DFT results

[r2SCAN] rhombohedral Sc₂NiOs₃ intermetallic (space group R-3m, No. 166): plasma frequency ω_p = 3.94 eV, Fermi velocity v_F (rms) = 4.37 ×10⁵ m/s, interconnect figure of merit ρλ = 14.5 ×10⁻¹⁶ Ω m², minimum plasma energy ħω_p = 2.12 eV, ħω_p (max) = 4.59 eV, product of resistivity and electron mean free path along the most favourable axis = 11.0 ×10⁻¹⁶ Ω m²
[r2SCAN] CsCl-type SrCd: plasma frequency ω_p = 5.19 eV, Fermi velocity v_F (rms) = 7.00 ×10⁵ m/s, interconnect figure of merit ρλ = 13.9 ×10⁻¹⁶ Ω m²
[r2SCAN] orthorhombic CaRhAl intermetallic (space group Pnma, No. 62): plasma frequency ω_p = 4.31 eV, Fermi velocity v_F (rms) = 5.34 ×10⁵ m/s, interconnect figure of merit ρλ = 15.4 ×10⁻¹⁶ Ω m², minimum plasma energy ħω_p = 4.07 eV, ħω_p (max) = 4.62 eV, product of resistivity and electron mean free path along the most favourable axis = 13.0 ×10⁻¹⁶ Ω m²
[r2SCAN] orthorhombic Y₂RuIrGa₄ intermetallic (space group Amm2, No. 38): plasma frequency ω_p = 4.13 eV, Fermi velocity v_F (rms) = 4.04 ×10⁵ m/s, interconnect figure of merit ρλ = 13.0 ×10⁻¹⁶ Ω m², minimum plasma energy ħω_p = 3.40 eV, ħω_p (max) = 5.00 eV, product of resistivity and electron mean free path along the most favourable axis = 9.44 ×10⁻¹⁶ Ω m²
[r2SCAN] orthorhombic zirconium nickel boride (ZrNi₅B₂) (space group Immm, No. 71): plasma frequency ω_p = 4.02 eV, Fermi velocity v_F (rms) = 4.12 ×10⁵ m/s, interconnect figure of merit ρλ = 13.2 ×10⁻¹⁶ Ω m², minimum plasma energy ħω_p = 2.98 eV, ħω_p (max) = 4.80 eV, product of resistivity and electron mean free path along the most favourable axis = 9.49 ×10⁻¹⁶ Ω m²
[r2SCAN] MnCoAs (space group Pnma): plasma frequency ω_p = 1.31 eV, Fermi velocity v_F (rms) = 1.89 ×10⁵ m/s, interconnect figure of merit ρλ = 60.8 ×10⁻¹⁶ Ω m², minimum plasma energy ħω_p = 1.20 eV, ħω_p (max) = 1.47 eV, product of resistivity and electron mean free path along the most favourable axis = 50.1 ×10⁻¹⁶ Ω m²
[r2SCAN+rVV10] Ba2Ni (space group P63mc): plasma frequency ω_p = 2.28 eV, Fermi velocity v_F (rms) = 4.33 ×10⁵ m/s, interconnect figure of merit ρλ = 41.3 ×10⁻¹⁶ Ω m², minimum plasma energy ħω_p = 2.24 eV, ħω_p (max) = 2.35 eV, product of resistivity and electron mean free path along the most favourable axis = 38.7 ×10⁻¹⁶ Ω m²
[r2SCAN] MgSn2 (space group Fddd): plasma frequency ω_p = 7.04 eV, Fermi velocity v_F (rms) = 10.3 ×10⁵ m/s, interconnect figure of merit ρλ = 10.8 ×10⁻¹⁶ Ω m², minimum plasma energy ħω_p = 6.13 eV, ħω_p (max) = 8.18 eV, product of resistivity and electron mean free path along the most favourable axis = 8.35 ×10⁻¹⁶ Ω m²
[r2SCAN] Zr4Nb2Ga3C3 (space group C2/c): plasma frequency ω_p = 2.44 eV, Fermi velocity v_F (rms) = 3.25 ×10⁵ m/s, interconnect figure of merit ρλ = 30.3 ×10⁻¹⁶ Ω m², minimum plasma energy ħω_p = 1.80 eV, ħω_p (max) = 2.75 eV, product of resistivity and electron mean free path along the most favourable axis = 25.9 ×10⁻¹⁶ Ω m²
[r2SCAN] orthorhombic scandium cobalt phosphide (Sc₂CoP) (space group Amm2, No. 38): plasma frequency ω_p = 2.31 eV, Fermi velocity v_F (rms) = 2.76 ×10⁵ m/s, interconnect figure of merit ρλ = 27.3 ×10⁻¹⁶ Ω m², minimum plasma energy ħω_p = 1.64 eV, ħω_p (max) = 3.16 eV, product of resistivity and electron mean free path along the most favourable axis = 15.6 ×10⁻¹⁶ Ω m²
[r2SCAN] monoclinic Au₃InGa₂ intermetallic (space group P2₁/m, No. 11): plasma frequency ω_p = 6.33 eV, Fermi velocity v_F (rms) = 9.87 ×10⁵ m/s, interconnect figure of merit ρλ = 12.6 ×10⁻¹⁶ Ω m², minimum plasma energy ħω_p = 5.44 eV, ħω_p (max) = 7.38 eV, product of resistivity and electron mean free path along the most favourable axis = 10.0 ×10⁻¹⁶ Ω m²
[r2SCAN] cubic rubidium calcium neptunium oxide (Rb₂CaNpO₆) (space group Fm-3m, No. 225): plasma frequency ω_p = 0.96 eV, Fermi velocity v_F (rms) = 0.74 ×10⁵ m/s, interconnect figure of merit ρλ = 41.5 ×10⁻¹⁶ Ω m², degree of transport spin polarisation = -100 %